| compound | symmetry | system | theory | net μ_spin per cell [μB] | largest atomic spin magnetic moment [μB] |
|---|---|---|---|---|---|
| Ga2YN3 | P3m1 | manganese replacing gallium (site 2 of 2), 1 in 8 | WC | 4 | 3.584 |